First-principles data

AuAg3 (space group Cmmm), +3% [001] uniaxial strain by WC (remark: doubtful) => mean Fermi velocity ⟨vF⟩ 11.30 10⁵ m/s